Simulation summary

r²SCAN+rVV10 run on Ba4CuGaSi2 (Amm2) finished: total magnetic moment per atom = 0.00 μ_B/atom
VASP (PBEsol) run on Cu2O:Na ([Na] = 10^18 cm⁻³, growth temperature 1010 °C, anion share 0.5) finished: acceptor ionization energy EA = 0.145 eV
DFT-PBE run on CsPt2Ge2 (Fmmm), (001) surface finished: workfunction = 1.14 eV
DFT-r2SCAN run on As2 Fe2 Tl1 (#63) finished: total magnetic moment per atom = 0.00 μ_B/atom
DFT-r2SCAN run on Ba3Ir2Ga (P-31m), (10-10) surface finished: E_surf = 0.60 J/m^2
RPBE against the same mixture run on B2 La1 Rh3 (#191), compare: mixture finished: ΔE_RPBE vs. competing-phase mixture = 21 meV/atom
VASP (PBE, half hole) run on H3C–Si–O–Si–F surface dimer under −2% strain finished: ΔEB(Si 2p) of the right atom = 1.92 eV
r²SCAN+rVV10 run on Hf8 P9 Se7 (#99) finished: shear modulus μ = 56 GPa, Young's modulus = 144 GPa
DFT-r2SCAN run on Ni1 Si2 Tb1 (#63), (110) surface, NM calculation finished: E_surf = 1.57 J/m^2
DFT-r2SCAN run on As1 O5 Ta1 (#19), (010) surface finished: E_surf = 1.15 J/m^2
DFT-r2SCAN run on N2 Na1 Ta1 (#166) finished: crystallographic density Dx = 8.10 g/cc, cohesion energy = 5.77 eV/atom
DFT-r2SCAN run on Hf1 Te4 Ti4 (#87) finished: crystallographic density Dx = 7.34 g/cc, formation energy with respect to competing phases = 10 meV/atom, cohesion energy = 4.55 eV/atom, Fermi-level density of states = 0.75 per eV per atom
VASP (PBE) run on ⅔ Cl + ⅓ H on Ge(111) at +0.5% strain (remark: counted from the hydrogen-terminated face) finished: additional surface stress = -0.359 N/m
DFT-PBE run on Mo3 Nb1 P4 Sr2 (#132) finished: crystallographic density Dx = 5.61 g/cc, formation energy with respect to competing phases = 103 meV/atom, cohesion energy = 5.00 eV/atom, Fermi-level density of states = 0.52 per eV per atom
VASP (r²SCAN) run on GaAs (dopant: Ge, doping level: 1×10¹³/cm³, strain: +0.26%) (remark: the next with an even envelope) finished: next-level splitting = 10.7 meV
HSE (32% exact exchange) run on Ge impurity in Al36Ga12N48 strained by −2% finished: mixing energy with respect to the strain-free binaries = 50 meV per cation
a learned potential, on slabs that it relaxed and DFT didn't run on Ca2MnIrSi2 (P-4m2) finished: Wulff-averaged surface energy from slabs optimized by a machine learning interatomic potential without DFT relaxation = 0.98 J/m^2, fractional contribution of the dominant facet family to the Wulff surface area, using MLFF-relaxed rather than DFT-relaxed slabs = 44 %, equilibrium crystal shape (ECS) flatness (slabs relaxed by ML potential, not DFT) = 2.03, equilibrium morphology elongation (slabs optimised with an ML potential, not with DFT) = 1, equilibrium morphology sphericity (slabs optimised by ML potential, not by DFT) = 0.86
DFT-r2SCAN run on Al4 Ho1 Th1 (#191) (remark: 4f moments left out) finished: total magnetic moment per atom = 0.00 μ_B/atom
r²SCAN+rVV10 run on H1 K1 N2 Si1 (#29), (010) surface finished: E_surf = 0.27 J/m^2
VASP (PBEsol) run on solid solution of 30 mol% SnSe in SnS, Na-doped at a level of 10^18.4 cm⁻³, after growth at 300 °C with anion share 1 finished: log₁₀(p/cm⁻³) = 19.15, acceptor ionization energy EA = 0.00142 eV, supersaturation (μ − μ_sat) = -0.363 eV
DFT-r2SCAN run on B2 Ca1 Ir2 (#70) finished: formation energy per atom = -0.78 eV/atom
DFT-r2SCAN run on Zr3Si4Te2 (I4/mmm) finished: total magnetic moment per atom = 0.00 μ_B/atom
DFT-r2SCAN run on LiCd7PdRh15O32 (Cm) finished: formation energy per atom = -1.06 eV/atom
DFT-PBE run on rocksalt yttrium monoarsenide (#225), (100) surface finished: workfunction = 4.02 eV
r²SCAN+rVV10 run on PbSb2F14 (P-1), (001) surface finished: semilocal IP = 10.63 eV, EA (semi-local DFT) = 7.70 eV
DFT-r2SCAN run on Ag2S (disilver sulfide) (#63) finished: crystallographic density Dx = 6.73 g/cc, formation energy with respect to competing phases = -46 meV/atom, cohesion energy = 3.02 eV/atom; vs lab value: Ag2S (P21/c): cohesive energy 3.03 eV per atom (heats of formation); Ag2S (acanthite, P21/c): density 7.2 g/cm³
DFT-r2SCAN run on Ir2 Ni1 Os1 (#119) finished: calculated bandgap = 0.00 eV
VASP (PBEsol) run on BP, doped with 10^19 cm⁻³ Be, grown at 1100 °C with anion share 0.5 finished: log₁₀(p/cm⁻³) = 18.87, acceptor ionization energy EA = 0.0710 eV, log10 of the solubility limit in cm⁻³ = 19.55, supersaturation (μ − μ_sat) = -0.233 eV
DFT-r2SCAN run on Ca1 Pt1 (#221) finished: formation energy per atom = -0.92 eV/atom
DFT-HSE06 run on Cd1 O6 Sb2 (#163) finished: calculated direct band gap = 1.81 eV
DFT-r2SCAN run on Al1 Cs1 S2 (#15) finished: average volume per atom = 31.3 Å3/atom
VASP (PBEsol, Makov-Payne) run on polar HfO2 with a vacant four-coordinated site next to tin and tantalum at a relative chemical potential Δμ(O) of −1 eV finished: thermal trap depth of the first electron = 2.51 eV, optical trap depth of the first electron = 3.75 eV, U (correlation energy) = -0.478 eV